Ag2HgSnTe4 [No. 82] was studied in r²SCAN+rVV10, where its magnetization M equals 0.00 μB/atom.

2H-copper indium oxide [No. 194] was studied in DFT (r2SCAN), where its magnetization M equals 0.00 μB/atom.

Cs2BaZn4Ga4Sb8O32 [No. 3] was studied in DFT (r2SCAN), where its magnetization M equals 0.00 μB/atom.

Within r²SCAN+rVV10, Li8PbCd4Sn3Te16 [No. 115] is found to have a magnetization M of 0.00 μB/atom.

Within r²SCAN+rVV10, Sr4Al2Sb2Te3 [P63/mmc] is found to have a magnetization M of 0.00 μB/atom.

CuCo3Te6 [No. 162] was studied in r²SCAN+rVV10, where its magnetization M equals 0.00 μB/atom.

Ta14N14H [No. 174] was studied in DFT (r2SCAN), where its magnetization M equals 0.00 μB/atom.

Sr3IrO6 [Pa-3] was studied in r²SCAN+rVV10, where its magnetization M equals 0.00 μB/atom.

HgSn12Se24 [No. 148] was studied in DFT (PBEsol), where its magnetization M equals 0.00 μB/atom.

Ti2GaAl4Ge [No. 65] was studied in DFT (PBEsol), where its magnetization M equals 0.00 μB/atom.

Mg3NiV4P16O48 [No. 3] was studied in r²SCAN+U (remark: the magnetic order is undecided), where its magnetization M equals 0.14 μB/atom.

CuPt2O3 [P2/m] was studied in DFT (r2SCAN) (remark: the magnetic order is undecided), where its magnetization M equals 0.10 μB/atom.

TeSe [P3221] was studied in HSE06+D3, where its magnetization M equals 0.00 μB/atom.

Mg2ZnN2 [No. 139] was studied in DFT (r2SCAN), where its magnetization M equals 0.00 μB/atom.

Ca3Sn2O7 [No. 36] was studied in DFT (r2SCAN), where its magnetization M equals 0.00 μB/atom.

Within r²SCAN+rVV10, Ba3TaAs3Se [No. 160] is found to have a magnetization M of 0.00 μB/atom.

Within DFT (r2SCAN), NiIrSi4 [No. 141] is found to have a magnetization M of 0.00 μB/atom.

CsHf24Sb20Te8 [No. 187] was studied in r²SCAN+rVV10, where its magnetization M equals 0.00 μB/atom.

Within DFT (r2SCAN), CuAlSn2As4 [I-42m] is found to have a magnetization M of 0.00 μB/atom.

Within DFT (r2SCAN), LaBiW2O9 [No. 14] is found to have a magnetization M of 0.00 μB/atom.

Within DFT (r2SCAN), ReAl2 [No. 139] is found to have a magnetization M of 0.28 μB/atom.

Ca4IrIn [No. 216] was studied in DFT (r2SCAN), where its magnetization M equals 0.00 μB/atom.

Within DFT (r2SCAN), ordered Ta0.75Nb0.25O5As [No. 4] is found to have a magnetization M of 0.00 μB/atom.

Within DFT (r2SCAN), Y2BiO2 [No. 139] is found to have a magnetization M of 0.00 μB/atom.

ordered W0.875Mo0.125Se2 [No. 187] was studied in r²SCAN+rVV10, where its magnetization M equals 0.00 μB/atom.

Within DFT (r2SCAN), B3AsO6 [Cc] is found to have a magnetization M of 0.00 μB/atom.

Within DFT (r2SCAN), KIn6SbAs4Te2 [No. 115] is found to have a magnetization M of 0.00 μB/atom.

Within DFT (r2SCAN), Ba2MnO3 [No. 62] is found to have a magnetization M of 0.00 μB/atom.

Within DFT (r2SCAN), W2B3 [No. 62] is found to have a magnetization M of 0.00 μB/atom.

Within DFT (r2SCAN), Pb15Zr16PoO48 [No. 8] is found to have a magnetization M of 0.00 μB/atom.

Within DFT (r2SCAN), RbZn3GaS5 [No. 17] is found to have a magnetization M of 0.00 μB/atom.

Within HSE06+D3, GaPHCl [No. 164] is found to have a magnetization M of 0.00 μB/atom.